Computed values

Within PET-MAD-S 1.6+D3(BJ) (machine-learned potential), BeCdSi₂As₄ (space group I-4, No. 82) is found to have a lowest optical phonon at the zone centre (negative if imaginary) of 78.39 cm⁻¹, a mean lattice thermal conductivity at 300 K of 18.80 W/(m K), a lattice thermal conductivity across the c axis at 300 K of 20.42 W/(m K), a lattice thermal conductivity along the c axis at 300 K of 15.56 W/(m K) and a mean lattice thermal conductivity at 300 K with a single isotope of each element of 19.42 W/(m K).
TiRhCu (space group C2/c) was studied in PBEsol, where its lowest optical phonon at the zone centre (negative if imaginary) equals 67.12 cm⁻¹.
InSiS₃ (space group P-31m, No. 162) (-1% biaxial strain in the (0001) plane) was studied in rVV10, where its lowest optical phonon at the zone centre (negative if imaginary) equals 44.35 cm⁻¹.
Mo₂Ge (molybdenum germanide) (space group P4/nmm, No. 129) was studied in PET-MAD-S 1.6 (machine-learned potential), where its lowest optical phonon at the zone centre (negative if imaginary) equals 126.9 cm⁻¹.
PBiO5 (space group C2/c) was studied in PET-OMat-S (machine-learned potential), where its lowest optical phonon at the zone centre (negative if imaginary) equals 78.69 cm⁻¹.
Ru₆GeSi₂ (space group P-6, No. 174) was studied in PBEsol, where its lowest optical phonon at the zone centre (negative if imaginary) equals 96.20 cm⁻¹, its resistivity from phonons at 300 K (in the basal plane) equals 173.4 μΩ cm, its resistivity from phonons at 300 K (along c) equals 64.77 μΩ cm, its electron-phonon coupling constant λ equals 0.530 and its electrons' mean free path at 300 K equals 2.102 nm.
KAsF6 (space group R-3) (-3% uniaxial strain along [0001]) was studied in r2SCAN, where its lowest optical phonon at the zone centre (negative if imaginary) equals 61.27 cm⁻¹, its mean electronic relative permittivity equals 1.984, its long-wavelength refractive index (mean over directions) equals 1.409 and its birefringence (extraordinary less ordinary index) equals 0.015.
RbH (rubidium hydride) (space group P6₃/mmc, No. 194) was studied in AM05, where its lowest optical phonon at the zone centre (negative if imaginary) equals 50.71 cm⁻¹, its mean electronic relative permittivity equals 2.880, its long-wavelength refractive index (mean over directions) equals 1.697 and its birefringence (extraordinary less ordinary index) equals 0.027.
intermetallic Ta₄AlW₅ (space group P4/mmm, No. 123) (-0.5% biaxial strain in the (001) plane) was studied in EAM (force field), where its lowest optical phonon at the zone centre (negative if imaginary) equals 48.01 cm⁻¹.
Within PET-OMAD-S+D3(BJ) (machine-learned potential), In₂Ga₂AlP₅ (indium gallium aluminum phosphide) (space group Imm2, No. 44) is found to have a lowest optical phonon at the zone centre (negative if imaginary) of 53.83 cm⁻¹, a mean lattice thermal conductivity at 300 K of 21.80 W/(m K) and a mean lattice thermal conductivity at 300 K with a single isotope of each element of 22.03 W/(m K).
Within PET-OMat-S (machine-learned potential), intermetallic AgNiIn₂Bi₂ (space group F222, No. 22) is found to have a lowest optical phonon at the zone centre (negative if imaginary) of 26.99 cm⁻¹.
intermetallic Mo₂Rh₃Ni (space group P-6m2, No. 187) was studied in PBEsol, where its lowest optical phonon at the zone centre (negative if imaginary) equals 70.45 cm⁻¹.
Within PBEsol, Ba₄AsTe₂I (space group I4/mmm, No. 139) is found to have a lowest optical phonon at the zone centre (negative if imaginary) of 38.21 cm⁻¹.
Sr₂GaSi₃ (strontium gallium silicide) (space group Pmm2, No. 25) was studied in PBEsol, where its lowest optical phonon at the zone centre (negative if imaginary) equals -53.48 cm⁻¹.
intermetallic ScLu₃Zr₂ (space group P-62m, No. 189) was studied in PBEsol, where its lowest optical phonon at the zone centre (negative if imaginary) equals 78.44 cm⁻¹.
Cu₂O (copper oxide) (space group Pn-3m, No. 224) was studied in HSE06, where its lowest optical phonon at the zone centre (negative if imaginary) equals 91.36 cm⁻¹.
Mg₂TaN₃ (magnesium tantalum nitride) (space group C2/m, No. 12) was studied in PET-MAD-S 1.6+D3(BJ) (machine-learned potential), where its lowest optical phonon at the zone centre (negative if imaginary) equals 46.11 cm⁻¹.
Within SevenNet-0 (machine-learned potential), NbGa (space group Cmcm) is found to have a lowest optical phonon at the zone centre (negative if imaginary) of 53.21 cm⁻¹.
Within BEEF-vdW, Pb₂P₂Te₅ (space group P-3m1, No. 164) is found to have a lowest optical phonon at the zone centre (negative if imaginary) of -75.05 cm⁻¹.
Within PBEsol, RhPdCuAl (space group F-43m) (+3% biaxial strain in the (111) plane, other dimensions held) is found to have a lowest optical phonon at the zone centre (negative if imaginary) of 148.6 cm⁻¹.
Hf₄GaSi (hafnium gallium silicide) (space group I422, No. 97) was studied in HSE06, where its lowest optical phonon at the zone centre (negative if imaginary) equals 94.33 cm⁻¹.
Within MACE-MPA-0 (machine-learned potential), PtNiCuAl3 (space group P4mm) is found to have a lowest optical phonon at the zone centre (negative if imaginary) of 74.17 cm⁻¹.
Within LDA, HgCd2S2Se (space group Imm2) is found to have a lowest optical phonon at the zone centre (negative if imaginary) of 28.57 cm⁻¹.
Within PBEsol, MgSc2GeO6 (space group P-3m1) is found to have a lowest optical phonon at the zone centre (negative if imaginary) of 55.49 cm⁻¹.